DFT results

[HSE12s] AgK2LiO2 (I4/mmm): calculated smallest direct gap = 3.384 eV